Ta₂HfSi₆ (C222) was studied in MS-B86bl, where its electronic DOS in a window of about ±0.2 eV centered on the Fermi energy equals 0.207 states/eV per atom.
Ta₂NbMoC₃ (R3m) was studied in r2SCAN+D3(BJ)+SOC, where its cell volume per atom equals 12 Å3/atom.